Calculated properties

Crystal & Symmetry & System & Functional & Remark & Vertical emission energy for radiative electron capture at charge state +3 [eV] \\
\hline
β-Ga2O3 & C2/m & N on O's site, on the O site with 3 Ga neighbours at a mean 1.91 Å, net spin 0 μB at charge +3 and 1 μB at charge +2, in a metastable form at charge +3 & HSE06 & one charge is never the lowest (negative U); a lower electronic state was found; such energies were too low in their lab check & 2.02 \\